YIrP2 (I-4m2, tetragonal) was studied in PET-OMat-S (machine-learned potential), where its enthalpy of formation equals -1.01 eV/atom.

Within DFT-PBEsol, MgSiAsP (I212121) is found to have a calculated band-gap energy of 1.09 eV.

Within PET-MAD-S 1.6 (machine-learned potential), B2PAs (P-4m2, tetragonal) ([100]–[001] shear strain: +3%) is found to have a total energy per atom referenced to zero strain of 5.857 meV per atom and a shear component of the stress tensor of 4.935 GPa.

ZnInGa (P4/nmm, tetragonal) was studied in DFT-PBEsol (remark: without LO-TO splitting), where its top zone-centre optical mode equals 170 cm^-1.

Within SevenNet-l3i5+D3(BJ) (machine-learned potential), LiSrBi (P63/mmc, hexagonal) (remark: without LO-TO splitting) is found to have a top zone-centre optical mode of 324 cm^-1.

Within DFT-PBEsol, Ta4Al2CN (P-3m1) is found to have an enthalpy of formation of -0.66 eV/atom.

Within HSEsol, NbTaSi2C4 (P3m1) (-2.4% uniaxial strain along [11-20]) is found to have an atomic volume of 11.9 Å³/atom.

Nb2Zr2C3 (R3m, rhombohedral) was studied in DFT-PBEsol, where its lowest zone-center optical phonon frequency (negative if imaginary) equals 77.40 cm^-1.

Within BLYP, TiMoPt6 (P4/mmm) is found to have an electronic density of states near the Fermi level (within about 0.2 eV) of 0.899 states/eV per atom, a spin polarisation in the vicinity of the Fermi level of 48.00 % and a largest local spin magnetic moment μ_spin of 1.172 Bohr magnetons.

Sr2Au2Zn3Si3 (C2, monoclinic) was studied in DFT (LDA), where its electronic density of states near the Fermi level (within about 0.4 eV) equals 0.348 states/eV per atom.

La2CuGaAl6 (P4mm, tetragonal) was studied in DFT-PBEsol (remark: without LO-TO splitting), where its top zone-centre optical mode equals 351 cm^-1.

Within DFT (LDA), SnPbSi2O8 (P2/m) is found to have a hole effective mass (harmonic mean over directions) of 1.501 m0.